Ga vacancy with added H near the interface of amorphous SiO2 on amorphous InGaZnO4 (model 2), 2.4 Å into the amorphous InGaZnO4 from interface 1; HSE06 (remark: one site in one model; includes a wider rearrangement of the stack; not checked against measurements); E_bind (> 0 if bound) relative to interstitial H 5.0 Å into amorphous InGaZnO4, EF at VBM (a-InGaZnO4) 0.36 eV